## wet-etch reaction in which aqueous HF$_2$⁻ breaks the Ge-Ge bond of germanium modeled as a GeH(GeH$_3$)F-GeH$_3$ cluster, associative attack at 1 molar etchant, with 3 more water molecules included explicitly
r²SCAN-D4/SMD//B3LYP-D4 results
remark: this method missed its lab check
Gibbs energy of the reactant complex relative to the separated reactants (25 °C): 29.2 kJ/mol
Gibbs energy of the first intermediate relative to the separated reactants (adduct, 25 °C): 20.5 kJ/mol
Gibbs energy of the second intermediate relative to the separated reactants (with the bond broken and a new group on the center, 25 °C): 120.1 kJ/mol
Gibbs energy of the third transition state relative to the separated reactants (2 H transfers, 25 °C): 127.8 kJ/mol
Gibbs energy of the product complex relative to the separated reactants (25 °C): 4.6 kJ/mol

## surface reaction SiF$_4$(a) → SiF$_3$(a) + F(a) on the Si termination of hexagonal MoSi$_2$(10$\bar{1}$1)
RPBE//rev-vdW-DF2 results
remark: not checked against measurements
reaction energy (each species adsorbed separately): 0.10 eV

## zincblende SiGe (F$\bar{4}$3m), manganese at an interstitial site, alloy with ordered site occupancy, spin-only moment 4 μ_B at charge state +1, 3 μ_B at charge state 0
HISS results
remark: the spin is unsure; one charge would lose its carrier to a band; this method missed its lab check
transition level above valence band (+1/0): 1.36 eV
transition level below conduction band (+1/0): -0.01 eV

## unsupported 5-cation-layer Hf$_{0.5}$Zr$_{0.5}$O$_2$ (111) slab cleaved from the monoclinic P21/c phase, Hf planes alternating with Zr planes, NH$_3$ coverage: 3 per 49 Å² cell on each face
r²SCAN+rVV10 results
remark: not checked against measurements; sensitive to the arrangement of H
mean bond length of O bound to 4 cations (at the face with the lower vacuum level): 2.20 Å
mean Bader charge of O bound to 4 cations (at the face with the lower vacuum level): -1.35 e